CdInSnBr5 in C2/c; r2SCAN+rVV10; energy above hull (E_hull): 89 meV atom⁻¹; E_coh per atom: 2.66 eV/atom; ρ: 4.41 g/cm^3; formation energy with SOC: -0.799 eV/atom